Computed values

We ran MS-PBEl on Ca₃NiCu in P2₁/m (remark: doubtful: it includes the strain energy of another functional's geometry) and found that its formation energy from the elements is 0.02 eV/atom.

When Nb₄Mo₂SiGe₃ in Amm2 is calculated with r²SCAN, the formation energy from the elements is -0.40 eV/atom.